PBEsol run on RuTiTe in F-43m finished: VRH shear modulus G = 57.84 GPa, Young's modulus (Voigt–Reuss–Hill average) = 155.2 GPa, elastic stiffness constant C11 = 243.0 GPa, elastic stiffness constant C12 = 123.9 GPa, elastic stiffness constant C44 = 56.71 GPa
SevenNet-l3i5 (machine-learned potential) run on WV2C2 in R-3m finished: VRH shear modulus G = 48.72 GPa, Young's modulus (Voigt–Reuss–Hill average) = 135.2 GPa, elastic stiffness constant C11 = 260.0 GPa, elastic stiffness constant C12 = 145.2 GPa, elastic stiffness constant C13 = 183.6 GPa, elastic stiffness constant C33 = 259.7 GPa
SevenNet-0 (machine-learned potential) run on Ta4NbMo7 in I4/mmm finished: VRH shear modulus G = 36.66 GPa, Young's modulus (Voigt–Reuss–Hill average) = 104.4 GPa, highest Γ-point phonon frequency of the simulation cell = 191.5 cm⁻¹, enthalpy of mixing ΔH_mix from the P4/mmm end members TaMo2 and TaNb2 = -76.28 meV/atom, Poisson's ratio (Voigt–Reuss–Hill average) = 0.424, aggregate compressional wave velocity VP = 4.749 km/s
PBEsol run on AuAgCs2Te2 in P-6m2 finished: VRH shear modulus G = 15.06 GPa, Young's modulus (Voigt–Reuss–Hill average) = 38.56 GPa, elastic stiffness constant C11 = 70.37 GPa, elastic stiffness constant C12 = 36.71 GPa, elastic stiffness constant C13 = 11.25 GPa, elastic stiffness constant C33 = 33.63 GPa
SevenNet-0 (machine-learned potential) run on TaTi2Si2 in P4/mbm finished: VRH shear modulus G = 72.39 GPa, Young's modulus (Voigt–Reuss–Hill average) = 189.2 GPa, elastic stiffness constant C11 = 275.6 GPa, elastic stiffness constant C12 = 125.9 GPa, elastic stiffness constant C13 = 122.4 GPa, elastic stiffness constant C33 = 199.2 GPa
Stillinger-Weber (force field) run on Cd2ZnHgTe4 in Pm finished: VRH shear modulus G = 18.73 GPa, Young's modulus (Voigt–Reuss–Hill average) = 49.36 GPa, highest Γ-point phonon frequency of the simulation cell = 255.5 cm⁻¹, enthalpy of mixing ΔH_mix from the Pmc21 end members CdHgTe2 and CdZnTe2 = 4.390 meV/atom, Poisson's ratio (Voigt–Reuss–Hill average) = 0.318, aggregate compressional wave velocity VP = 3.308 km/s
MACE-MPA-0 (machine-learned potential) run on Bi4PtNi3La4 in P-43m finished: VRH shear modulus G = 39.86 GPa, Young's modulus (Voigt–Reuss–Hill average) = 103.4 GPa, highest Γ-point phonon frequency of the simulation cell = 134.3 cm⁻¹, enthalpy of mixing ΔH_mix from the F-43m end members LaNiBi and LaPtBi = 7.192 meV/atom, Poisson's ratio (Voigt–Reuss–Hill average) = 0.297, aggregate compressional wave velocity VP = 3.838 km/s
MACE-MPA-0 (machine-learned potential) run on MgCd3SeS3 in R3m finished: VRH shear modulus G = 14.68 GPa, Young's modulus (Voigt–Reuss–Hill average) = 40.00 GPa, highest Γ-point phonon frequency of the simulation cell = 295.2 cm⁻¹, enthalpy of mixing ΔH_mix from the P-43m end members MgCd3S4 and MgCd3Se4 = 4.564 meV/atom, Poisson's ratio (Voigt–Reuss–Hill average) = 0.363, aggregate compressional wave velocity VP = 4.021 km/s
rev-vdW-DF2 run on Au2SrTe2 in P-3m1 finished: VRH shear modulus G = 15.04 GPa, Young's modulus (Voigt–Reuss–Hill average) = 39.91 GPa, elastic stiffness constant C11 = 105.5 GPa, elastic stiffness constant C12 = 55.53 GPa, elastic stiffness constant C13 = 21.30 GPa, elastic stiffness constant C33 = 29.24 GPa
MACE-MPA-0 (machine-learned potential) run on NaLiTe in P-62m finished: VRH shear modulus G = 18.28 GPa, Young's modulus (Voigt–Reuss–Hill average) = 43.99 GPa, elastic stiffness constant C11 = 50.00 GPa, elastic stiffness constant C12 = 12.05 GPa, elastic stiffness constant C13 = 11.93 GPa, elastic stiffness constant C33 = 50.71 GPa
PET-OMAD-S (machine-learned potential) run on MgPb2S2Se in I4/mmm finished: VRH shear modulus G = 16.71 GPa, Young's modulus (Voigt–Reuss–Hill average) = 45.27 GPa, elastic stiffness constant C11 = 87.21 GPa, elastic stiffness constant C12 = 51.72 GPa, elastic stiffness constant C13 = 19.89 GPa, elastic stiffness constant C33 = 110.2 GPa
MACE-MPA-0 (machine-learned potential) run on Mo2NbTaC2 in P3m1 finished: VRH shear modulus G = 103.5 GPa, Young's modulus (Voigt–Reuss–Hill average) = 275.9 GPa, elastic stiffness constant C11 = 434.4 GPa, elastic stiffness constant C12 = 172.2 GPa, elastic stiffness constant C13 = 197.3 GPa, elastic stiffness constant C33 = 476.2 GPa
PET-OMAD-S (machine-learned potential) run on PtPdSr6Ba4 in C2/m finished: VRH shear modulus G = 9.13 GPa, Young's modulus (Voigt–Reuss–Hill average) = 22.23 GPa, highest Γ-point phonon frequency of the simulation cell = 140.7 cm⁻¹, enthalpy of mixing ΔH_mix from the Immm end members Ba2Sr3Pd and Ba2Sr3Pt = -0.906 meV/atom, Poisson's ratio (Voigt–Reuss–Hill average) = 0.217, aggregate compressional wave velocity VP = 2.503 km/s
MACE-MPA-0+D3(BJ) (machine-learned potential) run on Sn2Cu4Se3STe2 in P1 finished: VRH shear modulus G = 17.34 GPa, Young's modulus (Voigt–Reuss–Hill average) = 47.37 GPa, Poisson's ratio (Voigt–Reuss–Hill average) = 0.366, aggregate compressional wave velocity VP = 3.731 km/s, polycrystalline shear wave velocity = 1.716 km/s, ΘD (elastic) = 199.9 K
PET-OMAD-S (machine-learned potential) run on AuPdTi in I4mm finished: VRH shear modulus G = 49.34 GPa, Young's modulus (Voigt–Reuss–Hill average) = 135.0 GPa, elastic stiffness constant C11 = 195.2 GPa, elastic stiffness constant C12 = 179.8 GPa, elastic stiffness constant C13 = 126.4 GPa, elastic stiffness constant C33 = 286.0 GPa
PET-OMAD-S (machine-learned potential) run on CsInO2 in R-3m finished: VRH shear modulus G = 44.16 GPa, Young's modulus (Voigt–Reuss–Hill average) = 114.0 GPa, elastic stiffness constant C11 = 174.3 GPa, elastic stiffness constant C12 = 70.04 GPa, elastic stiffness constant C13 = 42.46 GPa, elastic stiffness constant C33 = 160.9 GPa